First-principles data

Formula, System, Method, Remark, "E_t − E_v (+4/+3), a-InGaZnO₄ [eV]", "E_t − E_v (+4/+2), a-InGaZnO₄ [eV]"
V_O–2H complex near the a-SiO₂/a-InGaZnO₄ interface in model 2, 1.2 angstroms inside the InGaZnO₄ (amorphous) from interface 1, HSE06, one site in one model; one charge is only metastable; the passivant doesn't stay bonded at the defect; the defect moves or rebonds away from this site; includes a wider rearrangement of the stack; an unsure charge correction; this method missed its lab check, 6.54, 3.88